Computed values

When ZrO₂ with the monoclinic P21/c structure, Al acceptors on 12.5% of the cation sublattice, O-site vacancies (3.12%) providing charge compensation (Zr₂₈Al₄O₆₂ SQS supercell, one configuration, matched to the polar phase's (001) plane at -2% biaxial strain, own lowest-energy orientation) is calculated with r²SCAN+rVV10, the Z*(Al), mean is 3.42 e, the Z*(Zr), mean is 5.19 e and the Z*(O), mean is -2.57 e.